At the HSE06 level, a neutral vacant S site in MnS4Sc2 (space group Fd-3m) (supercell of 28 atoms) (remark: not the ground state; doubtful: the moment doesn't fit the electron count, so bands are partly filled on this k-mesh) shows a calculated widest gap in the density of states around EF of 1.939 eV, a calculated HOMO-LUMO gap of 0.000 eV, a total spin magnetic moment of the cell of 19 μ_B and a largest single-site spin moment (m_max) of 4.470 μ_B.
At the r2SCAN level, a neutral vacant Sc site (site 1 of 2) in InN5Sc4 (space group R-3m) (supercell size: 30 atoms, reference: pure elements) shows a defect formation energy of 10.25 eV.
According to r2SCAN, a Ga dopant on a Cd site (site 1 of 2) in Cd2Mg2S5Zn (space group Cm) (16.7% Ga doping) has a lattice parameter a of 13.31 Å, a cell length b of 4.009 Å, a c of 9.882 Å, an average distance from the impurity site to the 4 nearest atoms of 2.447 Å and a lattice volume change on a per-atom basis of -0.196 %.
According to r2SCAN, CaIrLaSr2 (space group P4/mmm) has a lattice parameter a of 6.065 Å and a c of 5.506 Å.
According to r2SCAN, the (11-20) surface of HfPdNiAl (space group P-3m1) (10.4 Å film) has a γ_surf of 2.04 J/m².
At the WC level, NbO4V(001) surface (space group I41/a) (7.6 Å thick film) (remark: doubtful: it includes the strain energy of another functional's geometry) shows a γ_surf of 0.76 J/m².
At the HSE06 level, a neutral vacant Pd site (site 2 of 4) in Hf2MnPd9 (space group P4/mmm) (supercell size: 24 atoms, reference: pure elements) (remark: doubtful: it includes the strain energy of another functional's geometry) shows a defect formation energy of 2.25 eV.
According to v2-sregTM, WNiIrCo (space group Ama2) has a calculated E_gap of 0.00 eV.
According to HSE06, LaN2OTa (space group Pmc21) has an average volume per atom of 13.2 Å3/atom.
According to PBEsol, N3YZr2 (space group P-3m1) has a K0 of 235 GPa.
At the TASK level, Nb5Te(010) surface (space group Cmmm) (20.6 Å thick film) shows a DOS near EF (about ±0.2 eV) of 0.748 states/eV per atom.
At the HSE06 level, Pb substituting for In (site 1 of 2) in CdIn2S2Se2 (space group C2) (1 in 10) shows a lattice parameter a of 8.251 Å, a cell length b of 11.45 Å, a c of 5.871 Å, an average distance from the impurity site to the 4 nearest atoms of 2.734 Å and a lattice volume change on a per-atom basis of 1.592 %.
At the PBEsol level, a neutral vacant Cl site in Cl2IRbSn (space group P-1) (supercell size: 30 atoms, reference: pure elements) shows a defect formation energy of 2.59 eV.
At the r2SCAN level, hafnium germanate (space group P21212) shows an electron band mass of 0.46 m_e.
At the r2SCAN level, HgTe2Zn(100) surface (space group Pna21) (3.8 Å thick film) shows an ionization potential of 5.43 eV.
According to BEEF-vdW, Ir2SnU2 (space group P4/mbm) has a DOS near EF (about ±0.2 eV) of 2.013 states/eV per atom, a spin polarization near the Fermi level of 57.19 % and a largest single-site spin moment (m_max) of 1.457 μ_B.